DFT results

When the band of the N-H stretch of weakly hydrogen-bonded NH bonded to two Si (one mode per cell) at the reacting site after the step Ru(chd)(CO)3 → Ru(chd)(CO)2* + CO (chd = 1,3-cyclohexadiene) on (0001) surface of β-Si3N4 bearing 6.0 NH2 and 6.0 NH per square nanometer (1.5 nm² cell) is calculated with r2SCAN+rVV10 (remark: such values missed their lab check in r2SCAN+rVV10; the product may have lower forms; rough for a hydrogen-bonded group), the anharmonic wavenumber estimated from a Morse potential is 3293 cm-1.